amorphous HfO2 with 6.7 OH per nm², surface Hf atom (bonded to 6 O, and to N of the adsorbate; 3.3 Å below the adsorbate-free surface's top heavy atom) beside intact adsorbed N2O, coverage 0.84 per nm² by r²SCAN ΔSCF on r²SCAN+rVV10 geometries (remark: its lab check passed, but had no case like this; one small patch, and a learned potential made the glass; less sure for a transition metal in a compound) -> Hf 4f7/2 core-level shift with respect to the substrate line 0.32 eV, initial-state contribution to the substrate-referenced hafnium 4f7/2 binding-energy shift 0.21 eV, Hf 4f7/2 XPS shift due to final-state effects, measured from the substrate's own peak 0.11 eV